DFT results

At the DFT-PBEsol level, GaIn2AlO6 in #146 shows a K0 of 195 GPa.

At the vdW-DF-C09 level, YLaO3 in #11 shows a volume of 14.7 Å³/atom.

At the PET-OMat-S (machine-learned potential) level, a neutral missing Se atom (v_Se) in ZnCdSe2 in #115 (32-atom supercell at +3% equibiaxial strain parallel to (001), pure elements as reservoirs) shows a formation enthalpy of 2.59 eV.

According to WC, TaTi2Ge2Si4 in P2 has a density of states N(E) averaged over approximately EF ± 0.4 eV of 0.336 states/eV per atom.

At the DFT (LDA) level, VMgPO6 in #8 shows a formation energy per atom of -2.68 eV atom⁻¹.

At the DFT-PBE level, the Al2GaIn2P5 (010) surface in #8 (8.0 Å slab) shows a surface energy per unit area of 0.69 J m⁻².

According to DFT (LDA), a (10-10) film of NbMo2 (about 12 Å thick ({211} on the underlying cubic axes)) has a workfunction of 4.24 eV.

At the HSE06@PBE level, Hf2ZrSe6 in C2/m shows a calculated minimum direct band gap of 1.187 eV.

At the r²SCAN+rVV10 level, a neutral Sn-on-Ge antisite defect (Sn_Ge) (site 1 of 4) in SnGe4SeTe4 in #8 (30-atom simulation cell, with respect to the elemental phases) shows a formation enthalpy of -0.41 eV.

According to DFT-PBE, SnPb4MgSe6 in #10 has a theoretical density of 7.098 g/cm^3, an avg. NN distance rNN of 2.971 Å, a cell length a of 7.451 Å, a b-axis lattice constant of 4.295 Å, a unit-cell edge length c of 10.57 Å and an interaxial angle β in the conventional cell of 90.13 degrees.

At the DFT-PBEsol level, the (111) surface of EuF2 in Fm-3m (10.0 Å film) shows a surface energy per unit area of 0.37 J m⁻².

At the DFT-PBE level, Nb incorporated on the Ta sublattice (Nb_Ta) in Ta2O5 in #65 (substitution level 1/8) shows a cell length a of 3.873 Å, a b-axis lattice constant of 13.14 Å, a unit-cell edge length c of 3.890 Å, a mean dopant-site bond length (CN = 6) of 2.010 Å and a relative change in volume per atom of -0.162 %.

According to DFT-PBEsol, AlInSb2 in #160 has a volume of 31.9 Å³/atom.

According to HSE06@PBE, the AlGaInP3 (11-20) surface in #156 (4.0 Å slab) has a valence band maximum below the vacuum level of 6.11 eV.

At the MACE-MPA-0 (machine-learned potential) level, InScYN3 in #44 shows a frequency of the lowest Γ-point optical mode (negative values denote imaginary frequencies) of 118.5 cm^-1.

At the HSE06@PBE level, the SnGeO4 (001) surface in #14 (5.0 Å slab) shows a valence band maximum below the vacuum level of 8.70 eV.

At the BLYP level, Ge incorporated on the B sublattice (Ge_B) (next to 1 N) in B2NP in #160 (substitution level 1/14) shows a calculated occupied-unoccupied gap of 0.000 eV.

At the GLLB-SC level, a two-dimensional crystal of Ga2SeS shows a calculated band gap Eg of 3.74 eV.

According to DFT-PBEsol, the MoGeSi (100) surface in #107 (8.1 Å slab) has an avg. NN distance rNN of 2.580 Å, a slab thickness between the outermost nuclei of 6.599 Å and a minimum nearest-neighbour distance of 2.520 Å.

At the DFT (r2SCAN) level, a neutral B vacancy in Na3BN2 in P21/c (24-atom cell, from the pure elements) shows a formation enthalpy of 5.13 eV.

According to DFT-PBEsol, P incorporated on the S sublattice (P_S) in Al2CS in #160 (14.3% P substitution) has a cell length a of 3.404 Å, a unit-cell edge length c of 18.92 Å, a d_avg (doped site to nearest atom) of 1.804 Å and a relative change in volume per atom of 0.210 %.

According to HSE06@PBE, a (10-10) film of ZnTe (about 11 Å thick) has a valence band maximum below the vacuum level of 5.71 eV.

At the DFT (LDA) level, Zn incorporated on the Al sublattice (Zn_Al) (site 2 of 2) in GaAl5N6 in #157 (20% Zn substitution) shows a cell length a of 5.376 Å, a unit-cell edge length c of 5.084 Å, a mean dopant-site bond length (CN = 4) of 1.981 Å and a relative change in volume per atom of 2.023 %.

According to PET-OMat-S (machine-learned potential), a neutral missing W atom (v_W) in W2NbCN2 in #5 (24-atom simulation cell, with respect to the elemental phases) has a formation enthalpy of 1.13 eV.